Calculated properties

Within revPBE, Ge<sub>3</sub>O<sub>8</sub>Si [Cmmm] (remark: doubtful: it includes the strain energy of another functional's geometry) is found to have a heat of formation of -1.68 eV per atom. PdPt<sub>2</sub>Si [Pmc2<sub>1</sub>] was studied in PET-OMAD-S (machine-learned potential) (remark: doubtful: the cell's symmetry or starting geometry may have kept it from a lower structure), where its heat of formation equals -0.44 eV per atom. O<sub>8</sub>SnTi<sub>3</sub> [R-3] was studied in GGA-PBEsol, where its heat of formation equals -2.63 eV per atom. Al<sub>2</sub>O<sub>7</sub>ScTa [Cmmm] was studied in GGA-PBE, where its heat of formation equals -2.72 eV per atom. A15 AlV<sub>3</sub> was studied in GGA-PBEsol, where its heat of formation equals -0.13 eV per atom. AlBSb<sub>2</sub> [Pmma] was studied in PET-OMAD-S (machine-learned potential) (remark: doubtful: it includes the strain energy of another functional's geometry), where its heat of formation equals 0.75 eV per atom. AuCuSbSn [P3m1] was studied in PET-MAD-S 1.6 (machine-learned potential), where its heat of formation equals -0.04 eV per atom. HfSnSe4 [Imma] was studied in MS2 (remark: doubtful: it includes the strain energy of another functional's geometry), where its heat of formation equals -0.83 eV per atom. Within MACE-MPA-0 (machine-learned potential), GeHfS<sub>6</sub>Si [P2] is found to have a heat of formation of -0.52 eV per atom. Co<sub>2</sub>NiPt<sub>5</sub>Si<sub>8</sub> [Cm] was studied in MACE-MPA-0 (machine-learned potential), where its heat of formation equals -0.64 eV per atom. Within MACE-MPA-0 (machine-learned potential), MoS<sub>2</sub>Se<sub>2</sub>Sn [R3m] (remark: doubtful: it includes the strain energy of another functional's geometry) is found to have a heat of formation of -0.31 eV per atom. Within PET-OMat-S (machine-learned potential), C<sub>6</sub>Ta<sub>5</sub>Ti [P-3m1] is found to have a heat of formation of -0.70 eV per atom. Within GGA-PBE, CsCu<sub>3</sub>S<sub>2</sub> [P-3m1] is found to have a heat of formation of -0.56 eV per atom. A two-dimensional structure of BiSbSe<sub>3</sub> was studied in MACE-MPA-0 (machine-learned potential), where its heat of formation equals -0.35 eV per atom. WMoS4 [Pm] was studied in PBE+D3(BJ), where its heat of formation equals -0.81 eV per atom. In4GaP4As [Imm2] was studied in MACE-MPA-0 (machine-learned potential), where its heat of formation equals -0.26 eV per atom. Within GGA-PBEsol, Co<sub>2</sub>PtSi<sub>6</sub> [P-3m1] is found to have a heat of formation of -0.56 eV per atom. Within PBE+U, Fe<sub>7</sub>Gd<sub>6</sub>Pt<sub>16</sub> [Fm-3m] is found to have a heat of formation of -0.67 eV per atom. Within r²SCAN, C<sub>3</sub>Ge<sub>3</sub>Si<sub>4</sub>Sn<sub>2</sub> [Cm] is found to have a heat of formation of 0.38 eV per atom. Within GGA-PBE, IrRuSi<sub>4</sub> [R-3m] is found to have a heat of formation of -0.36 eV per atom. MoO<sub>6</sub>W [P4/mmm] was studied in GGA-PBE (remark: doubtful: it includes the strain energy of another functional's geometry), where its heat of formation equals -1.98 eV per atom. CdHgSe<sub>2</sub> [P3m1] was studied in optB88-vdW (remark: doubtful: it includes the strain energy of another functional's geometry), where its heat of formation equals -0.33 eV per atom. Mo2S2SeTe [Pm] was studied in vdW-DF (remark: doubtful: it includes the strain energy of another functional's geometry), where its heat of formation equals -0.66 eV per atom. Pb3TiO5 [I4/mcm] was studied in GGA-PBEsol, where its heat of formation equals -1.69 eV per atom.